* calcium tetraboride [P4/mbm, tetragonal], (110)-oriented surface: DFT-r2SCAN surface energy 2.2 J/m²